Q: What does r2SCAN+D3(BJ) give for TiPt2S2Se4 (P3m1) (remark: without LO-TO splitting)?
A: The highest-frequency Γ mode without LO–TO splitting is 331 1/cm.

Task: estimate the GGA-PBEsol result for Ga4NP3 (R3m).
Answer: lowest Γ-point phonon frequency excluding acoustic modes (imaginary reported as negative) 63.52 1/cm

Q: What does GLLB-SC give for tetragonal SrCa2NSb (P4/mmm, tetragonal)?
A: The orientationally averaged effective hole mass (harmonic average) is 0.289 mₑ.

Q: What does RPA@r2SCAN give for NaCuF2 (R-3m)?
A: The formation energy is -2.11 eV per atom.

Q: What does HSE06 give for rhombohedral CoZnSn2O6 (R3, rhombohedral)?
A: The V/N is 11.4 Å³ per atom.

Task: estimate the HSE06 result for cubic Cu3PTe4 (P-43m, cubic) (remark: without LO-TO splitting).
Answer: highest-frequency Γ mode without LO–TO splitting 298 1/cm

Task: estimate the r²SCAN result for cubic double perovskite Sr2AlTaO6.
Answer: theoretical minimum vertical band gap 4.114 eV

Task: estimate the HSE06 result for tetragonal Cs2SrZnI2Br4 (I4/mmm, tetragonal) (remark: without LO-TO splitting).
Answer: highest-frequency Γ mode without LO–TO splitting 160 1/cm

Task: estimate the N12 result for Cu2ZnSnS4 (I-42m) (+2.25% uniaxial strain along [100], other dimensions held).
Answer: theoretical minimum vertical band gap 0.324 eV

Q: What does r²SCAN give for orthorhombic WRu2Ag (Ama2, orthorhombic)?
A: The V/N is 14.7 Å³ per atom.

Task: estimate the AM05 result for MgHgTe2 (Pmn21).
Answer: isotropic aggregate VS 1.312 km s⁻¹ and ΘD (elastic) 137.9 K

Task: estimate the r²SCAN result for monoclinic ordered CsBeBr2.5Cl0.5 (Cm, monoclinic).
Answer: low-frequency dielectric constant 5.2